low-density amorphous InGaZnO4 (5.53 g/cm³), Ga atom (bonded to 4 O; 3.90 Å from the defect) at an O vacancy (charge +2; the missing O was bonded to 2 Ga and 2 Zn; nearest metals Zn at 2.1 Å, Ga at 2.3 Å, Ga at 2.4 Å, Zn at 2.4 Å and Ga at 2.9 Å) / r²SCAN (remark: such values missed their lab check; a learned potential made the glass) / C_Q (e²qQ/h) of ⁷¹Ga: -7.8 MHz / asymmetry η_Q of the quadrupole coupling tensor: 0.84